{"formula": "Cl at the Σ9 (114)[11̄0] symmetric tilt boundary in face-centred cubic Rh", "case": "with 0.82 solute atoms per square nanometre", "xc": "RPBE", "remark": "the same calculation in r2SCAN missed its lab check", "min. E_seg, E(most stable segregation site) − E(most stable site in bulk Rh) [eV]": -0.87}